Simulation summary

Calculations on rhombohedral CaFHO (space group R3m) (biaxial ε∥ = +0.8%, (0001) plane) with SevenNet-l3i5 (machine-learned potential) (remark: without LO-TO splitting) yield a top zone-centre optical mode of 3512 cm^-1. With SOGGA, we obtain for NiAs-type IrSn (+1.5% biaxial strain parallel to (11-20), zero out-of-plane strain) (remark: without LO-TO splitting) a top zone-centre optical mode of 168 cm^-1. With GFN1-xTB (tight binding), we obtain for trigonal Al₄As₃P (space group P3m1) (remark: without LO-TO splitting) a top zone-centre optical mode of 413 cm^-1. Calculations on orthorhombic CuLaS₂ (space group Pmma) with r2SCAN meta-GGA (remark: without LO-TO splitting) yield a top zone-centre optical mode of 394 cm^-1. With DFT (PBEsol), we obtain for monoclinic As₃Ga₃InSb (space group Pm) (constrained to the InGa₃P₃Sb lattice) (remark: without LO-TO splitting) a top zone-centre optical mode of 277 cm^-1. Calculations on orthorhombic Ta₅V (space group Cmmm) (biaxial ε∥ = +0.75%, (010) plane) with SevenNet-l3i5 (machine-learned potential) (remark: without LO-TO splitting) yield a top zone-centre optical mode of 209 cm^-1. With HSE06 hybrid DFT, we obtain for V3Mo3Pd2 (space group R32) (remark: without LO-TO splitting) a top zone-centre optical mode of 248 cm^-1. With DFT (PBEsol), we obtain for cubic IrMgNbNi (space group F-43m) (remark: without LO-TO splitting) a top zone-centre optical mode of 323 cm^-1. With r2SCAN meta-GGA, we obtain for monoclinic Ag₄BaSb₄Sr₃ (space group C2/m) (remark: without LO-TO splitting) a top zone-centre optical mode of 161 cm^-1. With BEEF-vdW, we obtain for γ-CuTi-type AgTi (uniaxially strained by +1.6% along [110]) (remark: without LO-TO splitting) a top zone-centre optical mode of 293 cm^-1. With DFT (PBEsol), we obtain for triclinic In₃SbTe₄Zn (space group P1) (constrained to the ZnIn₃AsTe₄ lattice) (remark: without LO-TO splitting) a top zone-centre optical mode of 198 cm^-1. Calculations on tetragonal Ag₄SbSn (space group P4/mmm) (biaxial ε∥ = +0.5%, (110) plane) with PET-MAD-S 1.6 (machine-learned potential) (remark: without LO-TO splitting) yield a top zone-centre optical mode of 145 cm^-1. Calculations on monoclinic Hg₄SSe₃ (space group Cm) with MACE-MPA-0 (machine-learned potential) (remark: without LO-TO splitting) yield a top zone-centre optical mode of 222 cm^-1. Calculations on RbLi2As (space group R-3m) with DFT (PBEsol) (remark: without LO-TO splitting) yield a top zone-centre optical mode of 433 cm^-1. Calculations on monoclinic GeNi₂Ru₂Si₃Sr₂ (space group C2) (biaxial ε∥ = +1.5%, (001) plane) with DFT (PBEsol) (remark: without LO-TO splitting) yield a top zone-centre optical mode of 405 cm^-1. With PET-OMat-S (machine-learned potential), we obtain for orthorhombic B₄Nb₃ (space group Immm) (shear strain of +4.5% between the [010] and [001] directions) (remark: without LO-TO splitting) a top zone-centre optical mode of 740 cm^-1.